DFT results

We ran r2SCAN+rVV10 on the reaction PH2C(CH3)3(g) → PHC(CH3)3* + H* (dissociative adsorption) at two atoms of one trimer (bare As and bare As) on clean InAs(111)B-2×2 (1.92 nm² cell) and found that its interatomic distance of the newly created P-As bond in the reaction product is 2.34 Å and its interatomic distance of the newly created H-As bond in the reaction product is 1.53 Å.